DFT results

crystal & space group & method & V/N [A^3/atom] \\
\hline
ZrRu$_4$Al$_3$ & P4/mmm, No. 123 & HSE & 14 \\